Simulation summary

Q: What does r2SCAN give for a Ga atom (neighbours O at 1.90, 1.93, 2.00 and 2.08 Å; H at 1.63 Å; nearest metal Ga at 2.85 Å; 1.63 Å from the defect) at interstitial H (charge -1; as H on metal; nearest metals Ga at 1.6 Å, Ga at 1.6 Å, Ga at 2.9 Å, Ga at 3.0 Å and Ga at 3.3 Å) in amorphous Ga-Zn oxide (Ga:Zn = 5:1) (remark: not checked against measurements; a learned potential made the glass; usually not the lowest form at this charge; without the cell's charged background, about 0.2 eV higher per unit of positive charge; with the core hole its sign may differ)?
A: The Ga 1s binding energy shift without final-state effects, relative to the Ga average in the defect-free film is 0.21 eV and the defect-induced initial-state shift in the Ga 1s binding energy of the same atom is 0.17 eV.

Q: What does r2SCAN give for a Ga atom (bonded to 5 O; 2.94 Å from the defect) at an O vacancy with one H 2.3 Å away (charge -1; as H on metal; the missing O was bonded to 3 Ga; the metals nearest to the vacant site are Ga at 1.0 Å, Ga at 1.7 Å, Ga at 3.0 Å, Ga at 3.5 Å and Ga at 3.6 Å) in amorphous Ga2O3 (a-Ga2O3) (remark: not checked against measurements; a learned potential made the glass; metals trap two of the electrons; includes a lasting rearrangement of the glass; without the cell's charged background, about 0.2 eV higher per unit of positive charge; with the core hole its sign may differ)?
A: The Ga 1s binding energy shift without final-state effects, relative to the Ga average in the defect-free film is -0.13 eV and the defect-induced initial-state shift in the Ga 1s binding energy of the same atom is -0.41 eV.